Simulation summary

According to DFT-PBE, perovskite potassium magnesium fluoride (Pm-3m) (under biaxial strain of +3% in the (001) plane) has a computed direct band gap of 7.294 eV.